Calculated properties

According to MACE-MPA-0 (machine-learned potential), Ni3In [Pm-3m] (+2% uniaxial strain along [110]) has an energy relative to the unstrained cell of 2.843 meV/atom and a uniaxial stress, positive in tension of 3.333 GPa.
According to MACE-MPA-0 (machine-learned potential), yttrium pentaphosphide [P2₁/m, #11] (-0.8% [010] uniaxial strain) has an energy relative to the unstrained cell of 0.428 meV/atom and a uniaxial stress, positive in tension of -0.824 GPa.
At the PBEsol level, zinc telluride [P6₄22, #181] (+4.5% [0001]/[11̄00] shear strain) shows an energy relative to the unstrained cell of 4.975 meV/atom and a shear stress of 1.407 GPa.
At the PET-OMAD-S (machine-learned potential) level, Si₅C₃Ge₂ [I4̄m2, #119] ((001) plane strained biaxially by -0.8%) shows an energy relative to the unstrained cell of 0.736 meV/atom and a mean in-plane stress, positive in tension of -1.069 GPa.